Ir(111), with a quarter layer of O in fcc hollows (2×2), surface Ir atom (bonded to 9 Ir, and to N of the adsorbate; 1.0 Å below the adsorbate-free surface's top heavy atom) beside intact adsorbed NO, coverage 0.98 per nm² | r2SCAN ΔSCF on r2SCAN+rVV10 geometries | Fermi-referenced Ir 4f7/2 XPS binding energy calibrated to a single measured peak: 61.65 eV | XPS chemical shift of Ir 4f7/2 from the substrate component: 0.84 eV | initial-state Ir 4f7/2 chemical shift referenced to the substrate signal: 0.61 eV | Ir 4f7/2 core-level shift from the substrate line (final-state part only): 0.23 eV